Calculated properties

According to a dielectric-dependent hybrid + spin-orbit coupling, the NaNbO3–Ca0.5Pb0.5Hf0.25Ge0.75O3 heterointerface on a (001) LaGaO3 substrate has a barrier height for holes going from NaNbO3 to Ca0.5Pb0.5Hf0.25Ge0.75O3 of -1.26 eV, a calculated Eg(NaNbO3) of 3.52 eV and a calculated Eg(Ca0.5Pb0.5Hf0.25Ge0.75O3) of 3.51 eV.